Relaxed structures from a DFT study of interstitial H near the interface of amorphous Al2O3 on ZnO(11-20)

They can include metastable forms and reference structures, such as a clean host or a free molecule. Learned potentials proposed many of the starting structures, and made any amorphous part.

A periodic cell (Al50HO139Zn64, charge +1), relaxed in r2SCAN:
254
Lattice="11.2082 0 0 0 10.4233 0 0 0 24.4161" pbc="T T T"
Zn 7.514 2.726 0.254
O 3.931 7.182 0.513
O 9.684 1.756 0.595
Zn 3.819 5.182 0.62
O 7.559 10.077 0.588
Zn 9.55 10.226 0.603
O 7.543 4.643 0.684
O 3.776 2.099 0.848
Zn 1.861 2.642 0.802
O 1.86 4.639 0.757
O 9.461 7.302 0.849
Zn 1.98 7.929 0.774
Zn 7.626 7.958 0.819
O 1.99 9.832 0.795
Zn 3.735 0.092 0.935
Zn 9.3 5.271 0.957
O 6.724 2.102 2.184
Zn 6.633 5.223 2.247
Zn 4.82 7.821 2.25
Zn 6.729 0.146 2.299
Zn 10.344 2.535 2.265
O 4.727 4.662 2.283
O 4.878 9.81 2.327
Zn 1.03 10.415 2.344
O 1.037 1.979 2.395
Zn 4.88 2.697 2.395
O 10.405 4.532 2.377
O 1.119 7.192 2.433
O 6.676 7.219 2.353
Zn 10.476 7.83 2.437
O 10.382 9.785 2.35
Zn 1.033 5.241 2.473
Zn 7.615 2.631 3.849
O 3.907 1.971 3.945
O 9.474 1.969 3.939
O 7.584 4.603 3.909
O 3.909 7.21 3.901
O 7.615 9.797 3.89
Zn 3.908 10.41 3.946
Zn 2.029 2.575 3.985
O 2.024 4.555 4.006
Zn 3.872 5.234 3.951
Zn 9.458 5.174 4.002
O 9.485 7.155 4.003
Zn 2.046 7.841 4.022
Zn 7.621 7.812 3.96
O 2.033 9.811 3.97
Zn 9.479 10.415 3.968
O 6.716 1.956 5.506
Zn 10.433 2.561 5.548
Zn 6.692 5.188 5.539
Zn 4.842 7.79 5.539
O 4.853 9.764 5.544
Zn 6.717 10.398 5.531
O 1.097 1.948 5.61
Zn 4.849 2.583 5.557
O 10.433 4.539 5.594
O 4.821 4.562 5.55
Zn 1.088 5.171 5.621
O 1.102 7.15 5.618
O 6.704 7.165 5.589
Zn 10.44 7.776 5.598
O 10.432 9.757 5.581
Zn 1.087 10.395 5.575
Zn 7.665 2.542 7.119
O 7.647 4.52 7.137
O 7.663 9.734 7.137
Zn 3.913 10.37 7.146
O 3.919 1.925 7.171
O 9.532 1.909 7.194
Zn 2.051 2.548 7.218
O 2.04 4.524 7.227
Zn 9.515 5.139 7.224
Zn 3.901 5.16 7.176
O 3.916 7.137 7.169
O 9.517 7.12 7.22
Zn 2.046 7.758 7.225
Zn 7.654 7.759 7.195
O 2.047 9.736 7.173
Zn 9.525 10.353 7.223
Zn 6.718 5.134 8.74
O 4.885 9.717 8.735
O 6.756 1.89 8.763
Zn 4.894 2.536 8.757
Zn 10.477 2.501 8.801
O 4.849 4.513 8.793
O 10.455 4.478 8.839
O 6.737 7.11 8.844
Zn 4.87 7.744 8.77
Zn 10.473 7.729 8.81
Zn 6.754 10.332 8.766
Zn 1.105 10.361 8.764
O 1.152 1.913 8.878
Zn 1.112 5.1 8.855
O 1.126 7.084 8.855
O 10.462 9.708 8.86
Zn 7.738 2.489 10.333
O 7.679 4.466 10.312
O 2.093 9.651 10.306
Zn 3.935 10.356 10.309
O 3.981 1.912 10.387
Zn 3.916 5.1 10.405
O 3.965 7.079 10.402
O 9.567 7.059 10.434
Zn 2.1 7.681 10.427
Zn 7.697 7.692 10.441
O 7.707 9.66 10.351
O 9.596 1.812 10.451
Zn 2.114 2.517 10.492
O 2.038 4.505 10.497
Zn 9.55 5.062 10.485
Zn 9.577 10.243 10.547
O 4.912 9.706 11.893
O 6.798 1.806 12.005
Zn 10.655 2.373 11.989
Zn 4.892 2.477 12.042
Zn 6.811 5.05 11.975
Zn 4.873 7.713 12.025
Zn 1.258 10.17 11.959
Zn 6.799 10.2 12.028
O 10.529 4.339 12.091
O 4.906 4.493 12.064
Zn 10.464 7.611 12.08
O 1.304 1.717 12.189
Zn 1.158 5.093 12.213
O 6.721 7.029 12.214
O 1.218 7.157 12.233
O 10.548 9.613 12.252
O 8.025 4.11 13.127
O 9.229 6.518 13.23
O 8.054 9.223 13.153
O 2.642 9.422 13.203
O 9.313 1.518 13.441
O 3.752 1.604 13.375
Al 7.741 2.426 13.388
O 2.47 4.175 13.379
O 3.755 6.777 13.394
Al 4.161 10.312 13.471
Al 4.02 5.018 13.563
Al 7.815 7.527 13.563
Al 2.295 7.758 13.575
Al 9.658 4.829 13.653
Al 2.223 2.422 13.79
H 0.522 0.5 13.913
Al 9.519 9.914 13.899
O 0.561 2.827 14.371
O 0.207 5.529 14.358
O 5.545 9.98 14.429
O 11.141 0.246 14.64
O 6.793 2.009 14.802
O 4.919 4.237 14.847
Al 10.288 2.07 14.876
O 9.947 8.369 14.87
O 9.514 3.742 15.128
Al 11.128 7.06 15.15
O 1.367 8.101 15.104
Al 1.269 4.344 15.327
O 7.496 7.325 15.316
Al 6.778 0.281 15.374
O 8.563 10.411 15.487
O 2.399 0.367 15.729
O 2.526 2.98 15.74
O 2.713 5.541 15.733
Al 1.04 9.767 15.844
Al 6.169 3.234 15.94
Al 3.785 4.16 16.255
O 6.871 4.869 16.252
O 4.949 7.726 16.319
Al 8.944 7.77 16.283
Al 6.274 6.53 16.424
O 10.109 1.808 16.613
O 10.287 6.643 16.64
Al 3.17 1.51 16.861
O 4.657 2.684 16.911
Al 9.961 3.573 16.859
O 0.361 4.353 16.907
Al 3.426 6.748 16.99
O 6.333 0.097 17.057
Al 9.403 0.167 17.114
O 11.077 9.736 17.228
O 7.285 2.764 17.347
O 4.559 5.387 17.46
Al 5.019 9.134 17.626
O 1.711 6.854 17.739
O 8.683 8.82 17.654
O 3.921 0.072 17.848
Al 7.416 4.597 17.922
Al 0.171 5.931 18.01
O 7.203 6.614 17.981
Al 7.003 1.287 18.237
O 9.181 4.467 18.181
O 2.145 1.629 18.422
O 3.88 7.895 18.418
O 8.651 0.747 18.637
O 2.772 4.185 18.858
Al 7.575 8.113 18.874
Al 11.102 9.044 18.898
Al 4.497 4.526 19.047
Al 1.313 3.079 19.101
O 10.657 7.327 19.135
O 6.133 9.132 19.137
Al 2.829 0.178 19.208
O 6.254 4.194 19.235
Al 2.364 7.681 19.167
O 10.846 2.416 19.345
O 1.632 9.275 19.302
O 0.383 4.778 19.428
Al 9.958 3.976 19.779
O 6.266 1.504 19.918
Al 9.673 1.287 20.099
O 10.376 9.974 20.204
O 8.631 2.797 20.318
Al 6.958 3.159 20.535
O 2.168 6.667 20.5
O 8.136 7.75 20.494
Al 5.719 10.28 20.453
Al 2.307 4.831 20.68
Al 9.776 6.98 20.672
O 3.912 10.329 20.658
O 4.175 4.758 20.788
O 1.76 3.056 20.867
O 9.463 5.25 20.933
O 6.862 4.408 21.815
O 11.026 7.661 21.774
O 6.64 9.674 21.835
O 1.375 0.188 22.029
O 10.141 1.204 21.975
Al 10.874 9.951 21.974
Al 5.268 5.106 22.114
O 5.444 6.867 22.141
Al 7.09 7.807 22.12
Al 1.64 1.996 22.212
Al 1.591 7.113 22.161
Al 3.129 10.136 22.348
O 1.812 5.288 22.37
Al 8.633 4.961 22.537
O 2.92 8.295 22.538
O 3.292 1.6 22.724
O 8.478 6.822 22.78
O 8.764 3.306 23.111
Al 10.111 2.29 23.381
Al 4.568 7.944 23.409
O 0.666 2.808 23.5
O 4.611 4.191 23.506
O 10.163 9.245 23.454
O 6.118 1.595 23.625
O 10.283 5.332 23.608
Al 10.218 7.383 23.567
O 4.511 9.831 23.571
Al 6.356 10.185 23.606
Al 4.547 2.415 23.674
Al 0.827 5.079 23.778
O 6.381 8.268 23.809
O 0.861 6.998 23.923

A periodic cell (Al50HO139Zn64, charge +1), relaxed in r2SCAN:
254
Lattice="11.2082 0 0 0 10.4233 0 0 0 24.4161" pbc="T T T"
Zn 7.503 2.737 0.265
O 3.931 7.192 0.516
O 9.701 1.762 0.601
Zn 3.825 5.194 0.623
O 7.567 10.083 0.586
Zn 9.556 10.232 0.608
O 7.54 4.651 0.694
Zn 1.877 2.658 0.82
O 1.873 4.648 0.761
O 9.467 7.298 0.842
Zn 1.977 7.935 0.77
Zn 7.635 7.958 0.817
O 1.994 9.838 0.797
Zn 3.737 0.098 0.949
O 3.786 2.104 0.855
Zn 9.305 5.269 0.942
O 6.73 2.1 2.179
Zn 4.826 7.825 2.25
Zn 6.738 0.143 2.303
Zn 10.354 2.538 2.27
O 4.734 4.665 2.282
Zn 6.637 5.231 2.255
O 4.885 9.813 2.333
O 1.044 1.976 2.394
Zn 4.891 2.702 2.4
O 10.412 4.534 2.364
O 1.123 7.197 2.431
O 6.682 7.226 2.353
Zn 10.478 7.828 2.431
O 10.388 9.783 2.352
Zn 1.036 10.412 2.354
Zn 1.037 5.248 2.47
Zn 7.623 2.626 3.844
O 3.915 1.966 3.941
O 9.478 1.96 3.931
O 7.593 4.597 3.906
Zn 3.876 5.232 3.949
O 3.916 7.208 3.898
O 7.622 9.794 3.894
Zn 2.039 2.57 3.983
O 2.032 4.55 3.995
Zn 9.465 5.17 3.99
O 9.491 7.15 3.999
Zn 2.054 7.841 4.017
Zn 7.629 7.81 3.961
O 2.039 9.809 3.982
Zn 3.915 10.407 3.956
Zn 9.489 10.407 3.974
O 6.721 1.943 5.493
Zn 10.441 2.549 5.536
O 4.831 4.553 5.54
Zn 6.7 5.179 5.534
Zn 4.853 7.782 5.534
Zn 6.725 10.388 5.539
O 1.101 1.933 5.595
Zn 4.858 2.574 5.553
O 10.443 4.527 5.575
Zn 1.095 5.162 5.61
O 1.11 7.14 5.607
O 6.714 7.155 5.587
Zn 10.448 7.766 5.594
O 10.44 9.744 5.585
O 4.858 9.755 5.553
Zn 1.096 10.381 5.598
Zn 7.67 2.523 7.107
O 7.657 4.502 7.125
O 7.667 9.717 7.146
O 3.925 1.91 7.159
O 9.532 1.885 7.167
Zn 2.058 2.531 7.198
O 2.052 4.507 7.205
Zn 3.91 5.144 7.166
Zn 9.523 5.121 7.203
O 3.929 7.122 7.16
O 9.528 7.1 7.216
Zn 2.061 7.748 7.206
Zn 7.667 7.745 7.192
O 2.049 9.724 7.204
Zn 9.534 10.331 7.235
Zn 3.916 10.357 7.158
O 6.754 1.863 8.74
Zn 4.898 2.514 8.749
Zn 6.726 5.115 8.726
O 1.152 1.879 8.836
Zn 10.487 2.475 8.764
O 4.861 4.493 8.777
O 10.475 4.454 8.807
Zn 1.13 5.087 8.834
O 1.144 7.07 8.833
O 6.759 7.091 8.845
Zn 4.894 7.727 8.753
Zn 10.486 7.699 8.806
O 4.879 9.697 8.751
Zn 1.117 10.323 8.826
Zn 6.754 10.308 8.78
O 10.466 9.671 8.868
Zn 7.73 2.456 10.31
O 7.684 4.435 10.293
Zn 3.912 10.313 10.333
O 9.583 1.774 10.386
O 3.989 1.87 10.367
Zn 2.123 2.478 10.432
Zn 9.556 5.01 10.443
Zn 3.93 5.083 10.389
O 9.575 7.005 10.44
O 4.008 7.065 10.394
Zn 2.143 7.7 10.375
Zn 7.722 7.681 10.438
O 7.717 9.641 10.366
O 2.055 9.663 10.422
O 2.065 4.465 10.453
Zn 9.596 10.21 10.567
Zn 10.623 2.318 11.931
Zn 6.825 5.044 11.947
O 4.95 9.667 11.897
O 6.784 1.811 11.985
Zn 4.874 2.42 12.031
O 4.942 4.437 12.031
Zn 10.533 7.601 12.005
Zn 4.972 7.675 12.002
O 1.289 1.746 12.104
O 10.514 4.3 12.051
O 1.254 7.049 12.105
Zn 6.841 10.199 12.053
Zn 1.162 5 12.164
O 6.843 7.016 12.243
Zn 1.217 10.186 12.177
O 10.536 9.553 12.267
O 8.034 4.153 13.135
O 8.067 9.261 13.23
O 9.272 1.562 13.339
O 2.503 4.128 13.344
O 3.825 6.703 13.315
O 2.668 9.319 13.256
O 3.698 1.53 13.351
Al 7.719 2.458 13.364
O 9.411 6.558 13.431
Al 2.335 7.616 13.421
Al 4.057 4.954 13.522
Al 4.163 10.248 13.453
Al 9.705 4.75 13.649
Al 7.894 7.554 13.63
Al 2.16 2.372 13.668
Al 9.573 9.933 13.991
O 0.209 5.417 14.32
O 0.593 2.835 14.367
O 5.508 9.98 14.471
O 11.043 0.31 14.663
O 6.729 2.03 14.749
Al 10.309 2.002 14.756
O 4.928 4.22 14.842
O 1.254 7.81 14.848
Al 10.851 6.968 14.939
O 9.81 8.419 15.016
O 9.5 3.636 15.121
H 1.284 8.753 15.074
Al 1.319 4.338 15.306
O 7.44 7.272 15.329
Al 6.74 0.324 15.373
O 8.518 0.154 15.539
O 2.748 5.57 15.706
O 2.545 3.018 15.812
O 2.223 0.461 15.937
Al 6.167 3.237 15.921
O 6.864 4.853 16.248
Al 0.561 0.499 16.278
Al 3.8 4.197 16.253
O 4.932 7.749 16.328
Al 6.209 6.494 16.445
Al 8.853 7.656 16.369
O 10.448 1.792 16.6
O 10.221 6.547 16.575
Al 10.061 3.551 16.813
Al 3.194 1.578 16.919
O 0.41 4.374 16.882
O 4.683 2.739 16.967
Al 3.403 6.785 16.975
O 6.31 0.109 17.067
Al 9.212 0.019 17.186
O 7.304 2.73 17.302
O 10.916 9.857 17.419
O 4.578 5.436 17.454
Al 4.993 9.165 17.624
O 1.698 6.872 17.722
O 8.555 8.787 17.662
O 3.943 0.138 17.896
Al 7.449 4.54 17.887
Al 0.166 5.941 17.947
O 7.225 6.584 17.965
O 9.205 4.393 18.132
Al 6.949 1.311 18.246
O 3.845 7.94 18.41
O 2.106 1.647 18.462
O 8.601 0.772 18.659
O 2.788 4.209 18.872
Al 7.499 8.07 18.909
Al 4.522 4.525 19.024
Al 11.084 9.069 18.986
Al 1.306 3.126 19.129
O 10.622 7.347 19.105
Al 2.815 0.186 19.23
O 6.278 4.179 19.205
Al 2.335 7.691 19.156
O 6.094 9.126 19.155
O 1.613 9.289 19.347
O 10.851 2.411 19.388
O 0.354 4.791 19.382
Al 9.951 3.976 19.757
O 6.235 1.519 19.931
Al 9.654 1.3 20.122
O 8.618 2.804 20.321
O 10.322 9.976 20.278
Al 6.949 3.17 20.539
O 2.171 6.673 20.496
O 8.111 7.73 20.506
Al 5.697 10.287 20.467
Al 2.371 4.852 20.701
Al 9.769 6.971 20.656
O 3.894 10.344 20.681
O 4.221 4.766 20.774
O 1.769 3.104 20.886
O 9.445 5.246 20.911
O 6.865 4.424 21.809
O 11.018 7.613 21.77
O 6.635 9.681 21.839
O 10.136 1.247 22.004
Al 10.861 10.009 22.018
O 1.364 0.226 22.05
Al 5.279 5.119 22.126
Al 7.085 7.81 22.136
Al 1.641 2.033 22.224
O 5.437 6.879 22.151
Al 1.591 7.118 22.164
O 1.869 5.305 22.39
Al 3.116 10.154 22.367
Al 8.63 4.968 22.526
O 2.909 8.313 22.545
O 3.288 1.623 22.735
O 8.468 6.817 22.792
O 8.748 3.323 23.128
Al 10.111 2.333 23.402
Al 4.56 7.959 23.415
O 0.668 2.863 23.505
O 4.62 4.199 23.509
O 10.172 9.24 23.46
O 6.119 1.602 23.625
O 10.294 5.329 23.591
Al 10.226 7.372 23.558
O 4.507 9.844 23.578
Al 6.356 10.193 23.612
Al 4.552 2.425 23.682
Al 0.841 5.064 23.769
O 6.377 8.279 23.818
O 0.864 6.996 23.924

A periodic cell (Al50HO139Zn64, net moment 1 μB), relaxed in r2SCAN:
254
Lattice="11.2082 0 0 0 10.4233 0 0 0 24.4161" pbc="T T T"
Zn 7.509 2.721 0.261
O 3.933 7.177 0.521
O 9.69 1.745 0.598
Zn 3.821 5.177 0.622
O 7.561 10.069 0.59
Zn 9.554 10.214 0.597
O 7.538 4.63 0.709
Zn 1.861 2.634 0.804
O 1.862 4.631 0.762
O 9.466 7.293 0.849
Zn 1.979 7.926 0.774
Zn 7.63 7.946 0.816
O 1.989 9.828 0.814
Zn 3.735 0.088 0.939
O 3.779 2.096 0.855
Zn 9.298 5.261 0.947
O 6.724 2.099 2.192
Zn 6.731 0.143 2.301
Zn 10.344 2.535 2.266
O 4.724 4.664 2.29
Zn 6.631 5.226 2.263
Zn 4.822 7.823 2.256
O 4.876 9.813 2.337
O 1.038 1.979 2.4
Zn 4.882 2.699 2.401
O 10.404 4.533 2.376
O 1.122 7.194 2.439
O 6.678 7.223 2.358
Zn 10.477 7.828 2.438
O 10.379 9.784 2.351
Zn 1.028 10.414 2.363
Zn 1.032 5.243 2.474
O 9.475 1.975 3.939
Zn 7.615 2.636 3.858
O 7.584 4.608 3.919
O 3.912 7.219 3.907
O 7.612 9.805 3.898
O 3.908 1.979 3.95
Zn 2.03 2.582 3.991
O 2.023 4.562 4.008
Zn 3.87 5.242 3.959
Zn 9.459 5.179 4.003
O 9.487 7.161 4.005
Zn 2.047 7.85 4.03
Zn 7.623 7.82 3.967
O 2.03 9.819 3.989
Zn 3.906 10.418 3.959
Zn 9.479 10.42 3.971
O 6.718 1.967 5.512
Zn 4.844 7.802 5.55
Zn 6.713 10.41 5.544
O 1.098 1.957 5.61
Zn 4.851 2.595 5.567
Zn 10.434 2.572 5.553
O 10.434 4.55 5.592
O 4.823 4.575 5.553
Zn 1.089 5.183 5.628
Zn 6.694 5.2 5.553
O 1.105 7.162 5.623
O 6.707 7.177 5.594
Zn 10.441 7.787 5.604
O 4.847 9.777 5.558
O 10.431 9.768 5.579
Zn 1.088 10.403 5.606
Zn 7.666 2.552 7.136
O 7.652 4.531 7.139
O 7.655 9.75 7.147
O 3.921 1.939 7.173
O 9.534 1.923 7.19
Zn 2.05 2.561 7.226
O 2.042 4.539 7.224
Zn 3.904 5.171 7.189
Zn 9.52 5.15 7.232
O 3.918 7.15 7.171
O 9.523 7.131 7.222
Zn 2.048 7.773 7.237
Zn 7.66 7.775 7.206
O 2.039 9.75 7.205
Zn 3.905 10.384 7.17
Zn 9.521 10.367 7.227
O 6.759 1.901 8.771
Zn 4.896 2.546 8.771
Zn 10.483 2.517 8.806
O 4.855 4.524 8.793
O 10.467 4.496 8.834
Zn 6.723 5.143 8.752
O 6.742 7.12 8.839
Zn 10.481 7.741 8.821
Zn 4.877 7.758 8.779
O 4.865 9.731 8.757
O 10.457 9.715 8.842
Zn 6.737 10.344 8.788
Zn 1.108 10.363 8.831
O 1.152 1.918 8.863
Zn 1.126 5.121 8.87
O 1.139 7.108 8.867
O 7.68 4.476 10.314
O 9.591 1.836 10.435
O 3.999 1.914 10.39
Zn 7.727 2.496 10.366
Zn 3.925 5.11 10.421
O 9.55 7.049 10.421
O 3.994 7.09 10.405
Zn 2.134 7.741 10.432
O 2.052 9.699 10.407
O 7.695 9.664 10.354
Zn 3.907 10.357 10.356
Zn 2.123 2.503 10.488
O 2.062 4.489 10.472
Zn 9.557 5.043 10.499
Zn 7.673 7.7 10.46
Zn 9.563 10.271 10.527
O 4.93 9.711 11.906
O 6.805 1.804 12.028
Zn 10.645 2.34 12.018
Zn 6.83 5.067 11.995
Zn 4.881 7.721 12.048
Zn 4.901 2.466 12.06
O 10.536 4.327 12.085
O 4.928 4.487 12.063
Zn 10.324 7.642 12.072
Zn 6.82 10.198 12.067
O 1.32 1.763 12.152
Zn 1.177 5.029 12.213
O 1.455 7.028 12.185
O 6.731 7.048 12.223
O 10.503 9.629 12.174
Zn 1.203 10.21 12.162
O 8.025 4.098 13.121
O 9.177 6.476 13.233
H 0.287 7.747 13.229
O 8.084 9.222 13.173
O 2.677 9.375 13.225
O 9.312 1.515 13.423
O 3.75 1.584 13.375
Al 7.761 2.42 13.423
O 2.506 4.149 13.378
O 3.854 6.767 13.463
Al 4.167 10.298 13.495
Al 4.048 4.997 13.57
Al 7.813 7.537 13.605
Al 2.367 7.715 13.637
Al 9.669 4.798 13.663
Al 2.201 2.384 13.77
Al 9.575 9.935 13.928
O 0.581 2.86 14.363
O 0.203 5.514 14.364
O 5.559 9.957 14.438
O 11.106 0.237 14.613
O 6.775 1.997 14.812
Al 10.403 1.931 14.856
O 4.926 4.209 14.861
O 9.899 8.352 14.895
O 9.52 3.685 15.098
Al 11.131 7.082 15.109
O 1.409 8.091 15.157
Al 1.271 4.333 15.324
Al 6.78 0.27 15.387
O 7.482 7.312 15.35
O 8.541 10.415 15.513
O 2.429 0.369 15.725
O 2.719 5.54 15.728
Al 0.997 9.844 15.731
O 2.524 2.979 15.772
Al 6.163 3.219 15.953
Al 3.782 4.155 16.259
O 6.868 4.854 16.264
O 4.948 7.721 16.336
Al 8.95 7.747 16.306
Al 6.263 6.513 16.449
O 10.149 1.801 16.621
O 10.308 6.629 16.628
Al 9.966 3.554 16.805
Al 3.164 1.509 16.866
O 4.656 2.692 16.947
O 0.366 4.337 16.909
Al 3.416 6.751 16.989
O 6.32 0.078 17.07
Al 9.444 0.169 17.09
O 11.095 9.733 17.226
O 7.284 2.743 17.355
O 4.557 5.39 17.464
Al 5.014 9.129 17.63
O 8.696 8.793 17.68
O 1.722 6.819 17.76
O 3.928 0.073 17.867
Al 7.427 4.571 17.922
Al 0.175 5.911 17.987
O 7.201 6.588 18.006
Al 7.018 1.26 18.233
O 9.192 4.434 18.163
O 2.142 1.617 18.436
O 3.873 7.899 18.428
O 8.668 0.732 18.628
O 2.772 4.175 18.866
Al 7.578 8.094 18.881
Al 11.1 9.038 18.876
Al 4.5 4.502 19.034
Al 1.312 3.069 19.099
O 10.669 7.315 19.13
O 6.134 9.11 19.149
Al 2.82 0.16 19.207
O 6.258 4.178 19.236
Al 2.357 7.669 19.171
O 1.626 9.26 19.328
O 10.857 2.398 19.377
O 0.382 4.767 19.429
Al 9.961 3.958 19.762
O 6.276 1.483 19.921
Al 9.673 1.269 20.09
O 10.378 9.956 20.211
O 8.633 2.783 20.321
Al 6.958 3.139 20.525
O 2.179 6.657 20.511
O 8.143 7.735 20.507
Al 5.715 10.265 20.45
Al 2.312 4.82 20.673
Al 9.79 6.963 20.65
O 3.909 10.32 20.668
O 4.183 4.74 20.783
O 1.766 3.05 20.873
O 9.457 5.236 20.922
O 6.862 4.387 21.814
O 11.022 7.622 21.782
O 6.635 9.662 21.84
O 1.373 0.183 22.044
O 10.132 1.192 21.985
Al 10.871 9.948 21.972
Al 5.27 5.092 22.108
O 5.444 6.853 22.149
Al 7.092 7.792 22.121
Al 1.64 1.99 22.213
Al 1.594 7.097 22.163
Al 3.128 10.127 22.349
O 1.823 5.274 22.376
Al 8.628 4.948 22.52
O 2.918 8.287 22.55
O 3.291 1.593 22.734
O 8.46 6.795 22.802
O 8.764 3.304 23.127
Al 10.109 2.283 23.383
Al 4.567 7.935 23.413
O 10.163 9.226 23.45
O 0.666 2.802 23.504
O 4.615 4.184 23.51
O 6.117 1.585 23.634
O 10.288 5.322 23.605
Al 10.219 7.362 23.561
O 4.508 9.823 23.58
Al 6.354 10.174 23.608
Al 4.548 2.409 23.679
Al 0.832 5.066 23.778
O 6.379 8.26 23.814
O 0.866 6.985 23.93
